{"compound": "orthorhombic Mg2AsN3", "space_group": "Cmc21", "method": "PET-MAD-S 1.6 (machine-learned potential)", "remark": "without LO-TO splitting", "highest Γ-point phonon frequency [cm-1]": 841}
{"compound": "rhombohedral ordered Hg0.6Cd0.4Se", "space_group": "R3m", "method": "SevenNet-0 (machine-learned potential)", "remark": "without LO-TO splitting", "highest Γ-point phonon frequency [cm-1]": 171}